Simulation summary

When a loss peak (mostly the free O-H stretch of hydrogen-bonded OH2 bonded to Y) in the infrared difference spectrum (after less before, reacting groups only, field normal to the surface, 20 cm-1 line width) of the step Y-O-H* + HfCl4 → Y-O-HfCl3* + HCl (earlier: YCp3 binds at O-H and loses Cp as CpH, then H2O replaces the grafted group's Cp with OH, releasing CpH (twice)) on α-cristobalite SiO2(101) surface with 4.9 single silanol groups per nm² (in-plane cell area of 1.6 nm²) is calculated with r2SCAN+rVV10 (remark: such values missed their lab check in r2SCAN+rVV10; one OH had gained or lost an atom beforehand, which the equation doesn't show; noisy force constants; the product may have lower forms), the harmonic vibrational frequency is 3803 1/cm.